| Formula | Symmetry | Theory | Remark | Result |
|---|---|---|---|---|
| YSc2GaN4 | Pmmm | DFT-PBEsol | - | formation enthalpy -1.45 eV atom⁻¹ |
| TaMoPt4 | Pmmm | PET-MAD-S 1.6 (machine-learned potential) | - | formation enthalpy -0.58 eV atom⁻¹ |
| HgZn8 | I4/mmm | DFT-PBEsol | - | mean atomic volume 15.1 A^3/atom |
| Cs4Cu3Ag | Pmm2 | BEEF-vdW | - | formation enthalpy 0.14 eV atom⁻¹ |
| Y2AlSi3 | Imm2 | DFT-PBEsol | - | mean atomic volume 19.3 A^3/atom |
| CdPb5S2Se4 | P1 | MACE-MPA-0 (machine-learned potential) | without LO-TO splitting | highest-frequency Γ mode without LO–TO splitting 189 cm-1 |
| KLuPo2 | P6_3/mmc | DFT-PBEsol | - | static εr 15.5 |
| Ba3Ga2O6 | I4/mmm | DFT-HSE06 | - | theoretical energy gap 2.42 eV |